r2SCAN + T-matrix and Boltzmann transport run on rhombohedral ZnInGaO4 (R3m), Co(Ga) center, ordered structure, neutral defect, 2 unpaired electrons, directionally averaged (remark: this method missed its lab check; leaves out scattering by the defect's spin or reorientation; the real, disordered material conducts heat much less well) finished: κ_lat(300 K) at a defect concentration of 1×10¹⁷ cm⁻³ = 24.8 W/mK, phonon heat conductivity for 1 × 10¹⁸ defects per cubic centimetre at 300 K = 24.8 W/mK, 300 K lattice thermal conductivity at a defect density of 1E19 cm-3 = 24.7 W/mK, lattice contribution to the thermal conductivity at 300 K with 1 × 10²⁰ defects per cm³ = 24.3 W/mK, lattice thermal conductivity (LTC) with 1 × 10^21 defects/cm^3 at T = 300 K = 21.5 W/mK
ωB97M-V/SMD//B3LYP-D4 with 12 explicit outer waters run on the aqueous equilibrium [Hf(OH)2(H2O)6]²⁺ + C4H6O6 ⇌ [Hf(C4H4O6)(H2O)6]²⁺ + 2 H2O, ligand, in any protonation state: L-tartrate (remark: not checked against measurements, and ωB97M-V/SMD's mean absolute error on binding constants is 1.8 log units) finished: log10(K_eq) at T = 25 °C = 8.7, standard molar Gibbs energy of reaction at 25 °C = -49.4 kJ mol⁻¹
RPA+rSE@PBEsol//r2SCAN+rVV10 run on AlCl3 on α-cristobalite SiO2 (101) with 4.9 Cl per square nanometre, not dissociated, surface concentration 0.61E14 cm-2 (remark: not checked against measurements; counts from the monomer, though the vapour can be largely dimers) finished: E_ads (negative for stable adsorption) = -0.59 eV
HSE run on wurtzite BeO (P63mc), F on O's site, in its lowest form at each charge (remark: not checked against measurements) finished: ΔE_form at ε_vol = -1.5% (hydrostatic), q = +1, E_F at VBM = 44 meV, ΔE_form at ε_vol = +1.5% (hydrostatic), q = +1, E_F at VBM = -46 meV, formation enthalpy change of the defect in charge state +1 with -2% equibiaxial strain in the (001) plane, Fermi energy at the valence-band edge = 106 meV, formation enthalpy change of the defect in charge state +1 with +2% equibiaxial strain in the (001) plane, Fermi energy at the valence-band edge = -17 meV, change in defect formation energy at -1% strain under uniaxial stress along [100] for charge state +1, most favorable orientation, Fermi level at the VBM = 15 meV, change in defect formation energy at +1% strain under uniaxial stress along [100] for charge state +1, most favorable orientation, Fermi level at the VBM = -1 meV
r²SCAN run on Ru, migration of the Nb(Ru)–V(Ru) pair, path: the lowest for long-range travel (remark: a rival form or path lies close; the same calculation in PBEsol missed its lab check) finished: lowest eigenvalue of the saddle-point elastic dipole tensor relative to the orientation-averaged ground state (positive for lattice expansion) = 1.4 eV, second-largest eigenvalue of the migration dipole tensor P_sad − ⟨P_gs⟩, ground state averaged over its orientations, positive sign for dilation = 6.7 eV, ΔP_max, largest principal elastic dipole of the transition state after subtracting the orientation-averaged ground-state dipole (positive for dilatation of the crystal) = 10.9 eV
rev-vdW-DF2 run on reaction Mo((CH3)3CN)2(N(CH3)2)2(NH2)* → Mo((CH3)3CN)2(N(CH3)2)(NH2)* + N(CH3)2* on Mo/N-terminated β-Mo2N(001) (remark: this method missed its lab check) finished: activation energy from the adsorbed reactant = 0.18 eV
transition-state theory on r2SCAN+rVV10 run on unpassivated, adsorbate-free Si(001) surface, 2×1, reaction SiH3CH3(g) → SiH3* + CH3* (dissociative adsorption; the two halves go to the two atoms of one dimer) at whichever two nearby dimer atoms give the lowest path (bare Si and bare Si), 2.36 nm² slab cell (remark: this method missed its lab check on barriers) finished: log10 of the rate in s⁻¹ per unoccupied site for gas-phase reactant at 1 Torr crossing the barrier at 400 °C = -4.0, log10 of the rate in s⁻¹ per unoccupied site for gas-phase reactant at 1 Torr crossing the barrier at 600 °C = -2.7, log10 of the rate in s⁻¹ per unoccupied site for gas-phase reactant at 1 Torr crossing the barrier at 800 °C = -1.8, log10 of the rate in s⁻¹ per unoccupied site for gas-phase reactant at 1 Torr crossing the barrier at 1000 °C = -1.2, log10 of the rate constant in s⁻¹ from the adsorbed state at 400 °C = 2.6, log10 of the rate constant in s⁻¹ from the adsorbed state at 600 °C = 4.7
r2SCAN+rVV10 run on adsorbate-free β-Si3N4(0001), C atom (bonded to 3 H and C; C-C 1.52 Å) of intact adsorbed acetylacetone (enol), 0.67 nm⁻² coverage (remark: the surface is metastable, as it has a lower form; at best metastable, as a reacted form is lower) finished: d_C-H = 1.09 angstrom, z coordinate relative to the highest non-hydrogen atom of the slab without adsorbate = 2.0 angstrom